{"formula": "interstitial-type O defect near the boundary of non-crystalline SiO2 on non-crystalline InGaZnO4", "case": "1.2 Å into the amorphous InGaZnO4 from interface 1, bonded to 1 In + 1 O at charge +2, bonded to 2 Ga + 1 In at charge -2", "xc": "r²SCAN", "remark": "one site in one model; the glass itself may hold the carrier; includes a wider rearrangement of the stack; not converged with the cell's size; the same calculation in HSE06 missed its lab check", "thermodynamic transition level ε(+2/+1) relative to the valence band maximum of amorphous InGaZnO4 [eV]": 0.31}